Simulation summary

formula & symmetry & theory & largest atomic magnetic moment [Bohr magnetons] & μ_0M_s [T] & energy of the lowest non-ferromagnetic order relative to the ferromagnetic state [meV per magnetic atom] \\
\hline
lithium calcium chromium fluoride Li2CaCr2F8 & P422, #89 & r²SCAN+U & 2.78 & 0.00 & -379.7 \\